formula  functional  result
bimolecular gas-phase insertion step GeH$_2$ + ZrCl$_4$ → Zr(GeH$_2$Cl)Cl$_3$  ωB97X-D3(BJ)  r(Zr–Cl) of the reacting bond in the first reactant 2.31 Å; Mayer bond order of the reacting Zr-Cl bond in the first reactant 1.12; Hirshfeld charge of Zr in the first reactant 0.63 e
the gas-phase ligand exchange Zr(CH3)2Cl2 + Al(CH3)3 → Zr(CH3)3Cl + Al(CH3)2Cl  ωB97X-D3(BJ)  r(Zr–Cl) of the reacting bond in the first reactant 2.34 Å; Mayer bond order of the reacting Zr-Cl bond in the first reactant 1.05; Hirshfeld charge of Zr in the first reactant 0.69 e; Al–C interatomic distance for the bond undergoing reaction in the second reactant 1.96 Å; BO_Mayer(Al–C) of the reacting bond in reactant 2 1.05; q(Al) (Hirshfeld, second reactant) 0.59 e